Simulation summary

Q: What does DFT-r2SCAN give for Hf3NbO8 [Cmmm]?
A: The volume is 10.5 Å³ per atom.